| Formula | Space group | Case | Method | Calculated band gap Eg [eV] | observed |
|---|---|---|---|---|---|
| Na₂H₃ | R-3c | - | r²SCAN | 0.00 | - |
| NbTiN₂ | P-6m2 | lattice parameters set to HfTiN₂ values | GGA-PBE | 0.00 | - |
| Ru₅Ni | P-6m2 | lattice parameters set to Ru₅Rh values | optB88-vdW | 0.00 | - |
| AuCuAl₂ | P-3m1 | - | GGA-PBEsol | 0.00 | - |
| Zr₃Si₃N₈ | P-6 | lattice parameters set to Ge₃Si₃N₈ values | HSE | 2.02 | - |
| Pt₂PdNiGe₄ | Pm | at 3 gigapascals | GGA-PBE | 0.00 | - |
| ScAlO3 | R3m | +2% uniaxial strain along [11-20] | GLLB-SC | 7.32 | - |
| t-hafnia | - | biaxially strained by -3.6% in the (001) plane, cell otherwise fixed | GGA-PBEsol | 4.40 | unstrained HfO2 (monoclinic, P21/c): band gap = 5.7 eV |